{"compound": "trigonal Pt3SSe5", "space_group": "P31m", "system": "atomically thin sheet, N = 2 layers", "method": "DFT (PBE)", "computed smallest direct gap [eV]": 0.412}
{"compound": "PtMo", "system": "(001) surface slab, ~10 Å thick ({10-10} of the parent hexagonal lattice)", "method": "optB86b-vdW", "density of states within about 0.2 eV of the Fermi level [states/eV per atom]": 0.927}
{"compound": "orthorhombic BiNiP", "space_group": "Pca2_1", "method": "DFT (PBEsol)", "density of states within about 0.4 eV of the Fermi level [states/eV per atom]": 0.461}
{"compound": "monoclinic KO3Cl", "space_group": "P21/m", "system": "neutral K vacancy, 40-atom cell, from the pure elements", "method": "DFT (PBEsol)", "formation energy [eV]": 5.42}